Computed values

LaZnSi [No. 119] by r2SCAN -> optical absorption per unit volume of a small spherical particle in water between 400 and 700 nm 14 μm²/μm³, optical absorption per unit volume of a small spherical particle in water between 700 and 1350 nm 5.6 μm²/μm³
Mg5RhIn2 [I4/mmm] by r2SCAN -> optical absorption per unit volume of a small spherical particle in water between 400 and 700 nm 13 μm²/μm³, optical absorption per unit volume of a small spherical particle in water between 700 and 1350 nm 2.6 μm²/μm³